crystal  system  functional  remark  ¹⁷⁷Hf isotropic hyperfine parameter a_iso [MHz]  axial hyperfine constant b of hafnium-177 with A∥ = a + 2b [MHz]
baddeleyite-type HfO2  indium-for-hafnium substitution, charge +1, spin 1, about C1 symmetry, nucleus: Hf with 7 O at 2.07 to 2.19 Å, 3.7 Å from the atom with the most spin  DD-PBE0 on HSE06 geometries  a lower, rearranged state exists; the isotropic part lacks core polarization  -10.9  0.36